Calculated properties

## O vacancy with added H near the amorphous Hf₀.₅Zr₀.₅O₂/amorphous SiO₂ interface, 1.2 Å from interface 1 on the amorphous Hf₀.₅Zr₀.₅O₂ side
HISS results
remark: one site in one model; a metastable level in HSE06; the passivant doesn't stay bonded at the defect; includes a wider rearrangement of the stack; the same calculation in HSE06 missed its lab check
(+3/+2) charge transition level above the a-Hf₀.₅Zr₀.₅O₂ VBM: 5.16 eV